First-principles data

formula & space group & system & theory & remark & result \\
\hline
ScInO$_3$ & No. 155 & (0001) in-plane biaxial strain of -4.5% & MACE-MPA-0 (machine-learned potential) & - & E$_{strained}$ − E$_{unstrained}$ 50.39 meV atom⁻¹; ⟨σ$_∥$⟩ (tension positive) -14.47 GPa \\
AgInSe$_2$ (AISe) & No. 129 & (001) in-plane biaxial strain of -1.5% & PBEsol & doubtful & E$_{strained}$ − E$_{unstrained}$ 1.573 meV atom⁻¹ \\
GeSi$_4$C$_5$ & No. 82 & uniaxial strain ε = -2% along [110] & PET-MAD-S 1.6+D3(BJ) (machine-learned potential) & - & E$_{strained}$ − E$_{unstrained}$ 4.782 meV atom⁻¹; σ (uniaxial, tension positive) -7.288 GPa \\
GeSi$_2$N$_4$ & No. 9 & uniaxial strain ε = +0.8% along [100] & SevenNet-0+D3(BJ) (machine-learned potential) & - & E$_{strained}$ − E$_{unstrained}$ 0.409 meV atom⁻¹; σ (uniaxial, tension positive) 1.627 GPa \\
rutile-type vanadium difluoride & - & (001)-plane biaxial strain: +1%, cell clamped out of plane & MACE-MPA-0 (machine-learned potential) & - & E$_{strained}$ − E$_{unstrained}$ 1.039 meV atom⁻¹; ⟨σ$_∥$⟩ (tension positive) 1.245 GPa \\
SnSi3 & Fmm2 & +0.75% biaxial strain in the (010) plane & PBE & - & E$_{strained}$ − E$_{unstrained}$ 1.106 meV atom⁻¹; ⟨σ$_∥$⟩ (tension positive) 0.928 GPa \\
HfCo$_6$Ge$_6$ & No. 191 & (0001) in-plane biaxial strain of -2.4% & PET-OMat-S (machine-learned potential) & - & E$_{strained}$ − E$_{unstrained}$ 17.84 meV atom⁻¹; ⟨σ$_∥$⟩ (tension positive) -9.573 GPa \\
Ni4SiGe3 & Pm & -2% biaxial strain in the (001) plane & PET-OMAD-S (machine-learned potential) & - & E$_{strained}$ − E$_{unstrained}$ 7.251 meV atom⁻¹; ⟨σ$_∥$⟩ (tension positive) -4.592 GPa \\
MgPb & No. 51 & uniaxial strain ε = +1% along [010] & EAM (force field) & doubtful: it relaxed to a cell whose proportions differ from the given one's by over 8% & E$_{strained}$ − E$_{unstrained}$ 0.266 meV atom⁻¹; σ (uniaxial, tension positive) 0.325 GPa \\
TaNbCN & P3m1 & +1.2% biaxial strain in the (0001) plane & PET-OMAD-S (machine-learned potential) & - & E$_{strained}$ − E$_{unstrained}$ 3.736 meV atom⁻¹; ⟨σ$_∥$⟩ (tension positive) 3.612 GPa \\
Sn$_4$Se$_5$S$_3$ & No. 8 & uniaxial strain ε = +0.5% along [100] & PBE & - & E$_{strained}$ − E$_{unstrained}$ 0.117 meV atom⁻¹; σ (uniaxial, tension positive) 0.279 GPa \\
Zr$_2$TiPtSi$_4$ & No. 6 & (100)-plane biaxial strain: +2%, cell clamped out of plane & CHGNet 0.3.0 (machine-learned potential) & - & E$_{strained}$ − E$_{unstrained}$ 8.258 meV atom⁻¹; ⟨σ$_∥$⟩ (tension positive) 3.684 GPa \\
CaTi$_2$O$_4$ & No. 63 & uniaxial strain ε = -0.8% along [010] & PET-OMat-S (machine-learned potential) & - & E$_{strained}$ − E$_{unstrained}$ 0.396 meV atom⁻¹; σ (uniaxial, tension positive) -1.536 GPa \\
Cd6ZnS7 & Cm & +1.12% shear strain between [100] and [010] & PET-OMAD-S (machine-learned potential) & - & E$_{strained}$ − E$_{unstrained}$ 0.244 meV atom⁻¹; shearing stress (τ) 0.292 GPa \\
BaPbSn$_2$O$_6$ & No. 38 & (001) in-plane biaxial strain of +3% & SevenNet-l3i5 (machine-learned potential) & - & E$_{strained}$ − E$_{unstrained}$ 20.64 meV atom⁻¹; ⟨σ$_∥$⟩ (tension positive) 7.237 GPa \\
YAlO3 & R-3c & -1% biaxial strain in the (0001) plane & LDA & - & E$_{strained}$ − E$_{unstrained}$ 3.246 meV atom⁻¹; ⟨σ$_∥$⟩ (tension positive) -5.419 GPa \\